Simulation summary

formula, space group, case, experiment, functional, remark, theoretical band gap [eV]
zinc-blende GaSb, F-43m, -0.8% uniaxial strain along [001], "unstrained GaSb (zinc blende, F-43m): band gap = 0.73 eV (300 K, direct)", GW (G₀W₀@PBE), -, 0.96
Ga5Mo2, No. 127, +5.4% shear deformation between [100] and [001], -, optB88-vdW, -, 0.00
Cu2MgSiO4, No. 164, at 6 gigapascals, -, LDA, -, 0.00
Ag3In3Sn2, Pm, -, -, PBEsol, -, 0.00
AlBN2, No. 160, at 5 gigapascals, -, HSE06@PBE, -, 4.46
La2OSe2, -, two-dimensional crystal, -, r²SCAN, -, 0.60
InGaSSe, R3m, -, -, HSE06@PBE, -, 1.20
ordered Al0.25In0.75As, No. 215, -, -, HSEsol, -, 0.69
Mg2Zr, No. 227, -, -, PBEsol, -, 0.00
MoVTi2Si4, No. 25, -, -, vdW-DF-cx, -, 0.00
chalcopyrite ZnSiAs2, I-42d, on the lattice of ZnGeAs2, "unstrained ZnSiAs2 (chalcopyrite, I-42d): band gap = 1.7 eV (300 K, direct)", HSE06, -, 1.55
RuHfBa2O6, No. 123, (001) in-plane biaxial strain of +0.8%, -, HSE03, not the ground state, 0.00